PdPt3 (Pmmm) by PBE → density of states N(E) averaged over approximately EF ± 0.2 eV 1.792 states/eV per atom, average vF 3.056 10⁵ m/s
NiAg2Al3 (P4/mmm), +0.75% biaxial strain in the (001) plane by WC → density of states N(E) averaged over approximately EF ± 0.2 eV 0.274 states/eV per atom
AuScZn2 (Fm-3m) by r2SCAN → density of states N(E) averaged over approximately EF ± 0.2 eV 0.300 states/eV per atom, average vF 6.893 10⁵ m/s
tricopper antimonide (Pmmn), constrained to the Ni3Sb lattice by AM05 → density of states N(E) averaged over approximately EF ± 0.2 eV 0.154 states/eV per atom
ScB3N4 (Pmm2), constrained to the AlB3N4 lattice by WC → density of states N(E) averaged over approximately EF ± 0.2 eV 0.166 states/eV per atom
ScTiN2 (Pmmn) by RPBE → density of states N(E) averaged over approximately EF ± 0.2 eV 0.330 states/eV per atom
AgAuCd2Bi2 (R3m), (0001) in-plane biaxial strain of +1%, no out-of-plane cell relaxation by PBE → density of states N(E) averaged over approximately EF ± 0.2 eV 0.375 states/eV per atom, energy difference ΔE with respect to the unstrained lattice 1.726 meV per atom, average in-plane stress (tensile positive) 1.192 GPa
NiFe (P4mm), (001) in-plane biaxial strain of -1.5%, no out-of-plane cell relaxation by PBEsol → density of states N(E) averaged over approximately EF ± 0.2 eV 0.738 states/eV per atom, spin polarization near EF -40.59 %, largest atomic spin magnetic moment 2.631 Bohr magnetons; vs experimental value: unstrained Fe0.5Ni0.5 (alloy, Fm-3m): ordered moment = 2.54 μB (single crystal, for Fe, 300 K, disordered, neutron scattering)